Simulation summary

CsCl-type TlBr; r²SCAN; magnetic moment 0.00 μB/atom
hexagonal ordered K0.25Na0.75S (P-6m2, No. 187); r²SCAN; magnetic moment 0.00 μB/atom
trigonal W2B2Se5S (P3m1, No. 156); rev-vdW-DF2; magnetic moment 0.00 μB/atom
Ca3Ga2Si4 (P-62m); r²SCAN; magnetic moment 0.00 μB/atom
hexagonal ScI3 (P6_3/mmc, No. 194); r2SCAN+rVV10; magnetic moment 0.00 μB/atom
monoclinic LaBeO4B (P2_1/c, No. 14); r²SCAN; magnetic moment 0.00 μB/atom
tetragonal Ni4YBaP4 (P4/mmm, No. 123); r²SCAN; magnetic moment 0.00 μB/atom
orthorhombic VNbAs (Pnma, No. 62); r²SCAN; magnetic moment 0.00 μB/atom
cubic Fe4HfP12 (Im-3, No. 204); r²SCAN; magnetic moment 0.00 μB/atom
tetragonal Zr2Ba3Se3S4 (I4/mmm, No. 139); r2SCAN+rVV10; magnetic moment 0.00 μB/atom
monoclinic CdY4Br12 (C2/m, No. 12); r2SCAN+rVV10; magnetic moment 0.00 μB/atom
rhombohedral BiHgK (R3m, No. 160); r2SCAN+rVV10; magnetic moment 0.00 μB/atom
hexagonal AgTh2Si3 (P-6m2, No. 187); r²SCAN; magnetic moment 0.00 μB/atom
Bi2ZnPdO6 (P21/c); PBEsol; magnetic moment 0.00 μB/atom
BSeBr (Pm); r2SCAN+rVV10; magnetic moment 0.00 μB/atom
Rb2ScInO4 (P2/m); r²SCAN; magnetic moment 0.00 μB/atom
tetragonal Ga3Ca5 (I4/mcm, No. 140); r²SCAN; magnetic moment 0.00 μB/atom
BaSrZr2O6 (Pmc21); r²SCAN; magnetic moment 0.00 μB/atom
cubic Ge2P (F-43m, No. 216); r²SCAN; magnetic moment 0.00 μB/atom
monoclinic BaN (C2/m, No. 12); r²SCAN (remark: the magnetic order is undecided); magnetic moment 0.12 μB/atom
CaPt2Zn3 (P6/mmm); r²SCAN; magnetic moment 0.00 μB/atom
trigonal TaTi2C3 (P-3m1, No. 164); r²SCAN; magnetic moment 0.00 μB/atom
Mg2ZnSb2 (P3m1); r2SCAN+rVV10; magnetic moment 0.00 μB/atom
trigonal Mn2MgAs2 (P-3m1, No. 164); r2SCAN+rVV10; magnetic moment 0.00 μB/atom